| Crystal | Symmetry | Case | Theory | Remark | Result |
|---|---|---|---|---|---|
| Hf2GaC | R3m, No. 160 | P = 8 GPa | WC | - | average band velocity magnitude at E_F 5.744 10⁵ m/s |
| InBi2 | P6/mmm, No. 191 | +1.6% [1-100] uniaxial strain, lateral dimensions fixed | optB88-vdW | doubtful | average band velocity magnitude at E_F 9.927 10⁵ m/s |
| RuPtNiAl | F-43m, No. 216 | - | AM05 | - | average band velocity magnitude at E_F 1.604 10⁵ m/s |
| γ-ZrH | P42/mmc | -0.8% biaxial strain in the (001) plane | r2SCAN | doubtful | average band velocity magnitude at E_F 3.407 10⁵ m/s |
| CV2 | P-3m1, No. 164 | (11-20) in-plane biaxial strain of +2% | v2-sregTM | - | average band velocity magnitude at E_F 2.207 10⁵ m/s |
| LuV2 | P6/mmm, No. 191 | cell parameters taken from UV2 | PBEsol | - | average band velocity magnitude at E_F 2.169 10⁵ m/s |
| LiPt3 | Pm-3m, No. 221 | - | OFR2 | doubtful | average band velocity magnitude at E_F 5.117 10⁵ m/s |
| hexagonal close-packed Ru | - | - | HSE12s | doubtful | average band velocity magnitude at E_F 9.276 10⁵ m/s |
| Ti3Sn | Pm-3m, No. 221 | (001) in-plane biaxial strain of +1.6% | vdW-DF2 | - | average band velocity magnitude at E_F 1.643 10⁵ m/s; elastic strain energy 1.508 meV atom⁻¹; mean in-plane stress σ_∥ (positive = tensile) 0.681 GPa |
| L12 Pt3Ag | Pm-3m | +2.25% uniaxial strain along [111], other dimensions held | M11-L | - | average band velocity magnitude at E_F 4.306 10⁵ m/s |
| Hg3Ag | Pmm2, No. 25 | cell parameters taken from Au3Ag | HSE06 | doubtful | average band velocity magnitude at E_F 12.29 10⁵ m/s |
| AgCu | P4/mmm, No. 123 | -1% uniaxial deformation along [100] | MN12-SX | doubtful | average band velocity magnitude at E_F 14.79 10⁵ m/s |
| W2RuPt | P4/mmm, No. 123 | - | r²SCAN-L | - | average band velocity magnitude at E_F 6.108 10⁵ m/s |
| HfAlS2 | R-3m, No. 166 | - | LDA | doubtful | average band velocity magnitude at E_F 5.620 10⁵ m/s |
| ZnBi2 | P-3m1, No. 164 | applied [1-100]–[0001] shear of +1.8% | PBEsol | - | average band velocity magnitude at E_F 7.611 10⁵ m/s; shear stress 0.322 GPa |
| IrO2 | R-3m, No. 166 | - | HSE06+D3(BJ) | - | average band velocity magnitude at E_F 3.743 10⁵ m/s |
| FeIrCuZn | F-43m, No. 216 | - | LDA | - | average band velocity magnitude at E_F 3.019 10⁵ m/s; degree of spin polarisation around E_F -57.20 %; largest atomic spin magnetic moment 2.594 μ_B |
| ZrIr2Co | P4/mmm | -3.6% biaxial strain in the (100) plane | LDA | - | average band velocity magnitude at E_F 4.004 10⁵ m/s; elastic strain energy 54.32 meV atom⁻¹; mean in-plane stress σ_∥ (positive = tensile) -18.40 GPa |
| L21 FeCo2Ge | - | - | r2SCAN | - | average band velocity magnitude at E_F 9.720 10⁵ m/s; degree of spin polarisation around E_F 93.45 %; largest atomic spin magnetic moment 3.103 μ_B |
| ordered Sn0.5Ge0.5 | C2/m, No. 12 | (010) in-plane biaxial strain of -2.4% | r2SCAN | doubtful | average band velocity magnitude at E_F 9.587 10⁵ m/s |
| anti-CdI2-type Ta2C | - | applied [1-100]–[0001] shear of +3.38% | MS2 | - | average band velocity magnitude at E_F 4.264 10⁵ m/s |
| B2 IrAl | Pm-3m, No. 221 | (111) in-plane biaxial strain of -0.75% | optB88-vdW | doubtful | average band velocity magnitude at E_F 3.786 10⁵ m/s |
| Fe3Pt | P4/mmm | - | LDA | doubtful | average band velocity magnitude at E_F 2.508 10⁵ m/s |
| PtCu3 | Pm-3m, No. 221 | (110) in-plane biaxial strain of +1% | PBEsol | doubtful | average band velocity magnitude at E_F 5.012 10⁵ m/s |